First-principles data

Crystal & Symmetry & Case & Theory & Remark & Result \\
\hline
amorphous SiO$_2$ surface with 4.1 OH groups per nm² & - & band of the antisymmetric Si-O stretch of O bonded to two Si (one mode per cell) at the reacting site after the step O-H* + SiMe3(OMe) → O-SiMe2(OMe)* + CH4, A$_{cell}$ = 1.5 nm² & PBEsol & one small patch, and a learned potential made the glass; the product may have lower forms & avg. bond length (stretching bonds) 1.630 Å \\
O vacancy near an interface of the HfO$_2$/SiO$_2$/Si(110) stack & - & 0.2 Å into the amorphous SiO2 from interface 1, the upper (110) face of Si against SiO2, at a site bonded to 2 Si, Fermi level at the VBM of Si, against O2 molecules & r2SCAN & one site in one model; not checked against measurements & E$_f$ (q = +1) 7.15 eV; E$_f$ (q = 0) 4.45 eV; E$_f$ (q = -1) 7.15 eV \\
ZnTe & F-43m & In on Zn's site, charge +1, no free-carrier scattering, 1e20 defects/cm³, 300 K, relaxation-time approximation & HSE06 (partly with r²SCAN force constants) + T-matrix and Boltzmann transport & the same calculation in r2SCAN missed its lab check on dopants that give free carriers; the defect's scattering is probably a little low; the change in the bonds probably reaches beyond the atoms calculated & phonon frequency at 50% cumulative lattice thermal conductivity 0.95 THz; phonon mean free path at 50% cumulative thermal conductivity 420 nm \\
amorphous InGaZnO4 of low density (5.24 g/cm³) & - & O atom (of a hydroxyl; neighbours Ga at 1.94 Å (which has 4 O), Zn at 2.11 Å (4 O), In at 2.24 Å (6 O); H at 0.974 Å; 0.97 Å from the defect) at interstitial H (charge +1; as a hydroxyl; nearest metals Ga at 2.3 Å, Zn at 2.6 Å, In at 2.6 Å, Zn at 3.1 Å and Zn at 3.4 Å), 1 eV broadening, energy scale calibrated to ZnO's measured peak & r²SCAN with a full core hole & such values missed their lab check; a learned potential made the glass & O K-edge absorption onset at a cross section of 0.25 Mb 534.43 eV; normalized first moment of the O K-edge XAS spectrum over 528–548 eV 539.52 eV; O K-edge NEXAFS peak position (1st of 2) 536.4 eV; position of the 2nd of 2 oxygen K-edge absorption peaks 542.6 eV \\
bond-breaking step RhCl(PF3)2* → Rh(PF3)2* + Cl* on zinc-precovered rhodium (111), 15.9 Zn nm⁻² & - & lateral cell area: 1.57 nm² & harmonic transition-state theory on RPBE//rev-vdW-DF2 & may be too fast, as any rise to the separated fragments isn't counted & log10 of the fraction of gas-phase collisions with the surface that lead to reaction at 300 °C 0.0 \\
amorphous ternary oxide containing indium and gallium in a mole ratio of 1 to 5 & - & O atom (neighbours Ga at 1.96 Å (which has 4 O), Ga at 1.97 Å (4 O), In at 2.18 Å (5 O), In at 2.38 Å (6 O); 2.25 Å from the defect) at an O vacancy (charge +2; the missing O was bonded to 1 In and 2 Ga; nearest metals Ga at 2.1 Å, In at 2.3 Å, Ga at 3.1 Å, Ga at 3.5 Å and In at 3.6 Å) & r²SCAN ΔSCF & not checked against measurements; a learned potential made the glass; without the cell's charged background, about 0.2 eV higher per unit of positive charge & O 1s chemical shift in binding energy, referenced to the average of all O sites in the defect-free film 1.10 eV \\
(001)-oriented ferroelectric PbZr$_{0.5}$Ti$_{0.5}$O$_3$ film (P4mm) sandwiched between short-circuited TiN(001) electrodes & - & 16 cation planes thick, ending in (Zr,Ti)O2 below and PbO above, ordered alloy, rock-salt TiN strained to fit the film, abrupt single-domain model, polarized away from the top interface & r²SCAN+rVV10 & not checked against measurements; the electrode is strained by up to 5.5%; sensitive to spin; carriers spilled into the film in r2SCAN+rVV10, so barriers and fields reflect a pinned band edge, not the interface & E$_z$ in the film (+z along the out-of-plane polarization) -1.0 MV/cm \\
single C atom adsorbed on clean WC(0001) with W as the outermost layer & - & - & r²SCAN+rVV10 & not checked against measurements & adsorption energy relative to the free atom (negative = bound) -7.171 eV \\
bare Ta(110) slab & - & C atom (in C4H12NSi; bonded to 3 H and Si) of reacted SiMe2(NMe2)2 (split into C4H12NSi (on Ta), C2H5N (on Ta) and H (on Ta)), areal coverage of 0.81 per square nanometer & r²SCAN on r²SCAN+rVV10 geometries & other products may be lower & net Bader charge of the carbon atom in the ground state -0.73 e; Bader atomic charge q(C) in the core-hole final state, hole charge counted -1.39 e; adsorbate's uptake of Bader electrons in response to core ionisation (overstates the charge transfer) 0.65 \\
F- and NH-terminated amorphous Si$_3$N$_4$ (4.3 and 4.3 per nm², respectively) & - & Cl atom (bonded to Hf; one of 4 alike) of intact adsorbed HfCl4, areal coverage of 0.86 per square nanometer & r²SCAN+rVV10 & one small patch, and a learned potential made the glass; the surface is metastable, as it has a lower form & internuclear distance of the chlorine-hafnium bond 2.35 Å; perpendicular height above the outermost heavy atom of the adsorbate-free substrate 1.7 Å \\
N on O's site near the interface of amorphous SiO2 on amorphous InGaZnO4 & - & 2.5 Å into the amorphous InGaZnO4 from interface 1, at a site bonded to 1 Ga + 1 In + 1 Zn & HISS & one site in one model; includes a wider rearrangement of the stack; not converged with the cell's size; the same calculation in HSE06 missed its lab check & (+2/-1) charge transition level above the VBM of amorphous InGaZnO$_4$ 2.42 eV \\
dissociation of adsorbed SiI$_2$N(CH$_3$)$_2$ into adsorbed N(CH$_3$)$_2$ and SiI$_2$ on Si-terminated ZrSi$_2$(021) (lattice parameters c < a < b) & - & - & r²SCAN+rVV10//rev-vdW-DF2 & the same calculation in rev-vdW-DF2 missed its lab check; the barrier may be too low, as DFT didn't follow the whole path & forward activation barrier from the adsorbed reactant 0.41 eV \\